When EuF$_5$Y (space group #15) is calculated with r²SCAN, the spontaneous magnetization is 0.86 T.
When FInMo$_2$O$_7$ (space group #13) is calculated with r²SCAN, the elastic stiffness C46 is -0.7 GPa.
We ran r2SCAN+U on Fe$_3$O$_{10}$Sr$_4$ (space group #2) and found that its effective electron mass along a direction 19° from [010] is 0.78 m_e, its electron effective mass at 20° from [01$\bar{1}$] is 1.7 m_e and its electron mass in a direction 21° away from the perpendicular to the b–c plane is 2.6 m_e.
We ran r²SCAN on AgPt$_2$Sr$_2$ (space group #71) and found that its DOS(E$_F$) (with SOC) is 0.32 per eV per atom.
When magnesium metasilicate orthopyroxene is calculated with r²SCAN, the density of states effective mass for electrons is 0.44 m_e, the N$_c$ at room temperature is 7.4e+18 per cm³, the energy separation to the next conduction band is 0.34 eV, the effective mass of a hole (m*$_h$) is 6.6 m_e, the valence-band density-of-states effective mass is 8.9 m_e and the effective valence band density of states (300 K) is 6.7e+20 per cm³.
We ran r²SCAN on Ca2LaNi8Pt (space group R-3m) and found that its total magnetic moment per atom is 0.20 μ_B/atom.
When RhPt3B2 (space group C2/m) is calculated with r²SCAN, the average volume per atom is 12.8 Å³ per atom.
We ran r2SCAN+U+rVV10 on Br$_6$CoK$_3$ (space group #14) and found that its formation energy per atom is -1.30 eV atom⁻¹.
When Br$_8$NaPb$_2$Y (space group #10) is calculated with r2SCAN+rVV10, the electron effective mass m* is 0.72 m_e.
We ran r²SCAN on NPtTi$_3$ (space group #63) and found that its d$_{NN}$(Ti–N) is 2.08 Å and its d$_{NN}$(Ti–Pt) is 2.64 Å.
When Br$_3$Fr$_2$O$_2$Rb$_5$ (space group #139) is calculated with r2SCAN+rVV10, the calculated smallest valence-to-conduction band separation at the same k-point is 0.91 eV, the calculated electronic band gap E$_g$ with SOC included is 0.91 eV and the calculated direct band gap with SOC is 0.91 eV.
When BiSb$_2$Y$_3$ (space group #71) is calculated with r2SCAN+rVV10, the maximum ρλ over the transport axes is 74.0 ×10⁻¹⁶ Ω m².